{"compound": "Ti8Ge2C3N3", "space_group": "P-3m1, trigonal", "method": "r2SCAN", "calculated energy band gap [eV]": 0.00}
{"compound": "KTlS3", "space_group": "Cmc21", "method": "HSE06", "calculated smallest valence-to-conduction band separation at the same k-point [eV]": 1.68, "calculated Eg^SOC [eV]": 1.41, "calculated minimum direct band gap with spin-orbit coupling [eV]": 1.44}
{"compound": "ZnLi6Ge2", "space_group": "C2/m, monoclinic", "method": "r2SCAN", "formation energy [eV atom⁻¹]": -0.34}
{"compound": "GaTi5Ge3", "space_group": "P63/mcm, hexagonal", "method": "r2SCAN", "calculated energy band gap [eV]": 0.00}